First-principles data

the reaction Ru(cymene)* → Ru(cyclo[C(CH(CH2)(CH3))CHCHC(CH3)CHCH])* + H* on Ru(10-15), cymene: p-cymene by harmonic transition-state theory on optB88-vdW//rev-vdW-DF2 (remark: the same calculation in rev-vdW-DF2 missed its lab check on barriers) -> log10 of the forward rate constant in s⁻¹ at 200 °C 9.5, log10 of the forward rate constant in s⁻¹ at 300 °C 10.1, log10 of the forward rate constant in s⁻¹ at 400 °C 10.6, lg(k_rev/s⁻¹) at 300 °C, site-normalised, unit coverages 5.9
elementary step CHCHCHCHCHO* + * → CHCHCHCCHO* + H* on Cu(111) by harmonic transition-state theory on optB88-vdW//rev-vdW-DF2 (remark: the same calculation in rev-vdW-DF2 missed its lab check on barriers) -> log10 of the forward rate constant in s⁻¹ at 200 °C 2.5, log10 of the forward rate constant in s⁻¹ at 300 °C 4.4, log10 of the forward rate constant in s⁻¹ at 400 °C 5.7, lg(k_rev/s⁻¹) at 300 °C, site-normalised, unit coverages 7.7
dissociation of SiH3N(C(CH3)(NCH3))(CH3)* into Me-amd* and SiH3* on Co/Si-terminated CoSi(100), Me-amd: N,N'-dimethylacetamidinate by harmonic transition-state theory on optB88-vdW//rev-vdW-DF2 (remark: the same calculation in rev-vdW-DF2 missed its lab check on barriers; it probably has a faster way to split; only an estimate, as no saddle converged) -> log10 of the forward rate constant in s⁻¹ at 200 °C 10.7, log10 of the forward rate constant in s⁻¹ at 300 °C 11.0, log10 of the forward rate constant in s⁻¹ at 400 °C 11.3, lg(k_rev/s⁻¹) at 300 °C, site-normalised, unit coverages 7.6, log10 of the reactive sticking coefficient at 300 °C 0.0
reaction Al(N(CH3)2)* + H* → Al* + HN(CH3)2* on Al-terminated Al3Ti(110) by harmonic transition-state theory on r2SCAN+rVV10//rev-vdW-DF2 (remark: the same calculation in rev-vdW-DF2 missed its lab check on barriers; the saddle is only one stage's, and another may be higher; a lower minimum lies just before the saddle; DFT didn't follow the whole path) -> base-10 logarithm of the per-site forward rate constant in s⁻¹ at 200 °C and unit coverages 0.9, base-10 logarithm of the per-site forward rate constant in s⁻¹ at 300 °C and unit coverages 3.2, base-10 logarithm of the per-site forward rate constant in s⁻¹ at 400 °C and unit coverages 4.9